BaCu2As2 (barium copper arsenide) (space group P4/nmm); HISS; volume: 19.9 Å³ per atom
ordered GeS0.5Te1.5 (space group Cm), (001) plane strained biaxially by +1.6%; DFT-LDA (remark: doubtful: a label or description may not fit the structure that was computed); volume: 31.5 Å³ per atom
Cs2SrF4 (cesium strontium fluoride) (space group I4/mmm), (001) plane strained biaxially by -1%; PBEsol+D3(BJ); volume: 21.7 Å³ per atom
ordered AlP0.4As0.6 (space group I-4m2), (110) plane strained biaxially by -2%; r2SCAN meta-GGA; volume: 21.4 Å³ per atom
CsZnSb (cesium zinc antimonide) (space group R3m); PET-OMat-S (machine-learned potential); volume: 39.5 Å³ per atom
YLu3Sb2S2 (space group Cm); SevenNet-0 (machine-learned potential); volume: 24.0 Å³ per atom
Li6As2O6SeS (space group R3); MACE-MPA-0 (machine-learned potential) (remark: doubtful: it relaxed to a cell whose proportions differ from the given one's by over 8%); volume: 16.6 Å³ per atom
Ga3PAsSb (space group Imm2); MS-PBEl; volume: 24.3 Å³ per atom
Eu2Mg4AgAu (space group Amm2); PET-OMat-S (machine-learned potential); volume: 25.4 Å³ per atom
In4BiSb3 (indium bismuth antimonide) (space group P-43m); r2SCAN meta-GGA; volume: 36.0 Å³ per atom
Ga5AlN2Sb4 (space group P3m1); HSE06 hybrid DFT; volume: 22.9 Å³ per atom
AlB3AsSb3 (space group Pmm2); r2SCAN+D4; volume: 19.2 Å³ per atom